{"compound": "MnFeAs", "space_group": "F-43m", "measured": "MnFeAs (P4/nmm): ordered moment = 3.6 μB (for Mn, neutron diffraction)", "method": "DFT (LDA)", "DOS near EF (about ±0.2 eV) [states/eV per atom]": 0.933, "average Fermi velocity [10⁵ m/s]": 1.640, "spin polarization around the Fermi energy [%]": 98.15, "largest local magnetic moment (spin contribution) [μB]": 2.194}
{"compound": "Lu3Ru2Ge3", "space_group": "Cmcm", "system": "(010) surface, 10.5 Å film", "method": "DFT-PBEsol", "DOS near EF (about ±0.2 eV) [states/eV per atom]": 0.535}
{"compound": "Y2Cu2Ga", "space_group": "C2/c", "system": "(100) surface, 9.1 Å film", "method": "DFT-PBEsol", "DOS near EF (about ±0.2 eV) [states/eV per atom]": 0.887}
{"compound": "VCr", "system": "(010)-oriented film, about 10 Å thick ({110} on the underlying cubic axes), with W for the outermost Cr", "method": "DFT-r2SCAN", "DOS near EF (about ±0.2 eV) [states/eV per atom]": 0.732}
{"compound": "ZrTa4C5(110)", "space_group": "I4/mmm", "system": "9.0 Å film", "method": "DFT-PBEsol", "DOS near EF (about ±0.2 eV) [states/eV per atom]": 0.271}
{"compound": "Ba2MgAu", "system": "(110) film, about 8 Å thick (on the ordered crystal's own axes), with Ni for the outermost Au", "method": "MGGAC", "DOS near EF (about ±0.2 eV) [states/eV per atom]": 0.958}
{"compound": "YTe2", "space_group": "P4/nmm", "system": "(100) surface, 11.0 Å film", "method": "DFT-HSE06", "remark": "doubtful", "DOS near EF (about ±0.2 eV) [states/eV per atom]": 0.352}
{"compound": "BaPt2GeBi(010)", "space_group": "P21/m", "system": "9.3 Å film", "method": "HSE12", "DOS near EF (about ±0.2 eV) [states/eV per atom]": 0.336}
{"compound": "YNi2Zn4(101)", "space_group": "I4/mmm", "system": "11.7 Å film", "method": "DFT-HSE06", "DOS near EF (about ±0.2 eV) [states/eV per atom]": 0.439}
{"compound": "Pt2Ni5Ga2", "space_group": "C2/m", "system": "(110) surface, 6.8 Å film", "method": "DFT-HSE06", "DOS near EF (about ±0.2 eV) [states/eV per atom]": 0.625}
{"compound": "Hf2NiCu3Al2(11-20)", "space_group": "P3m1", "system": "6.2 Å film", "method": "DFT-HSE06", "DOS near EF (about ±0.2 eV) [states/eV per atom]": 0.499}
{"compound": "SrCuCrAs2(100)", "space_group": "I-4m2", "system": "4.0 Å film", "method": "DFT-r2SCAN", "DOS near EF (about ±0.2 eV) [states/eV per atom]": 0.216, "spin polarization around the Fermi energy [%]": 100, "largest local magnetic moment (spin contribution) [μB]": 3.308}